compound & space group & system & functional & result \\
\hline
Hf₂LuB₂N₂ & R-3m & spin-orbit: if heavy & the bands' velocities (r²SCAN, with PBEsol's spin-orbit correction) & plasma energy in r2SCAN, with any correction for spin-orbit coupling 4.97 eV \\
Ni4AlSi3 & R3 & - & DFT (r2SCAN) & energy of formation -0.49 eV/atom \\